{"formula": "Tl2P2S6", "sg": "Immm", "xc": "r2SCAN+rVV10", "remark": "without LO-TO splitting", "highest zone-center phonon [cm-1]": 647}
{"formula": "PbGa2GeS6", "sg": "P1", "xc": "r2SCAN+rVV10", "remark": "without LO-TO splitting", "highest zone-center phonon [cm-1]": 424}
{"formula": "cubic Na3SbS4", "xc": "DFT-PBEsol", "remark": "without LO-TO splitting", "highest zone-center phonon [cm-1]": 366}
{"formula": "MgC2O4", "sg": "P21/c", "xc": "r2SCAN+rVV10", "remark": "without LO-TO splitting", "highest zone-center phonon [cm-1]": 1653}
{"formula": "tetragonal Ba2YTaO6", "xc": "DFT-r2SCAN", "remark": "without LO-TO splitting", "highest zone-center phonon [cm-1]": 815}
{"formula": "LiAgMoO4", "sg": "Imma", "xc": "DFT-r2SCAN", "remark": "without LO-TO splitting", "highest zone-center phonon [cm-1]": 876}
{"formula": "BeB2S4", "sg": "Pna21", "xc": "DFT-r2SCAN", "remark": "without LO-TO splitting", "highest zone-center phonon [cm-1]": 774}
{"formula": "PbUO4", "sg": "R-3m", "xc": "r2SCAN+rVV10", "remark": "without LO-TO splitting", "highest zone-center phonon [cm-1]": 647}
{"formula": "KB5C", "sg": "P4mm", "xc": "DFT-r2SCAN", "remark": "without LO-TO splitting", "highest zone-center phonon [cm-1]": 1263}
{"formula": "RaPb2F6", "sg": "P-3m1", "xc": "DFT-HSE06", "remark": "without LO-TO splitting", "highest zone-center phonon [cm-1]": 313}
{"formula": "AlVBPO8", "sg": "P2", "xc": "DFT-r2SCAN", "remark": "without LO-TO splitting", "highest zone-center phonon [cm-1]": 1174}
{"formula": "KNi2S3", "sg": "R-3m", "xc": "DFT-r2SCAN", "remark": "without LO-TO splitting", "highest zone-center phonon [cm-1]": 382}
{"formula": "LiBe2F5", "sg": "P21", "xc": "DFT-r2SCAN", "remark": "without LO-TO splitting", "highest zone-center phonon [cm-1]": 914}
{"formula": "Li2NbSbO6", "sg": "C2", "xc": "DFT-r2SCAN", "remark": "without LO-TO splitting", "highest zone-center phonon [cm-1]": 713}
{"formula": "RbNaMg2F6", "sg": "Cmcm", "xc": "DFT-r2SCAN", "remark": "without LO-TO splitting", "highest zone-center phonon [cm-1]": 508}
{"formula": "CsLi4Cl5", "sg": "Amm2", "xc": "DFT-r2SCAN", "remark": "without LO-TO splitting", "highest zone-center phonon [cm-1]": 414}
{"formula": "KNaLuF5", "sg": "C2/m", "xc": "r2SCAN+rVV10", "remark": "without LO-TO splitting", "highest zone-center phonon [cm-1]": 489}
{"formula": "LuAuO2", "sg": "R-3m", "xc": "DFT-r2SCAN", "remark": "without LO-TO splitting", "highest zone-center phonon [cm-1]": 665}
{"formula": "NbCO4", "sg": "Cmmm", "xc": "r2SCAN+D4", "remark": "without LO-TO splitting", "highest zone-center phonon [cm-1]": 1713}
{"formula": "Cs2PbF6", "sg": "P-3m1", "xc": "DFT-HSE06", "remark": "without LO-TO splitting", "highest zone-center phonon [cm-1]": 515}
{"formula": "AlTaO4", "sg": "P3121", "xc": "r2SCAN+rVV10", "remark": "without LO-TO splitting", "highest zone-center phonon [cm-1]": 1025}
{"formula": "LiNbWO6", "sg": "P-421m", "xc": "DFT-r2SCAN", "remark": "without LO-TO splitting", "highest zone-center phonon [cm-1]": 974}
{"formula": "Tl2CuIn3S6", "sg": "R3m", "xc": "DFT-r2SCAN", "remark": "without LO-TO splitting", "highest zone-center phonon [cm-1]": 363}
{"formula": "KNa2PO4", "sg": "Pmn21", "xc": "r2SCAN+rVV10", "remark": "without LO-TO splitting", "highest zone-center phonon [cm-1]": 1057}